DFT results

TASK gives Ta on Hf's site near the interface of amorphous HfO2 on amorphous SiO2 (0.1 Å into the amorphous HfO2 from interface 2, at a site bonded to 7 O) (remark: one site in one model; a metastable level in HSE06; includes a wider rearrangement of the stack; the same calculation in HSE06 missed its lab check) a thermodynamic charge-state transition energy (+1/0) measured from the valence band top of amorphous HfO₂ of 3.87 eV and a thermodynamic charge-state transition energy (0/-1) measured from the valence band top of amorphous HfO₂ of 3.81 eV.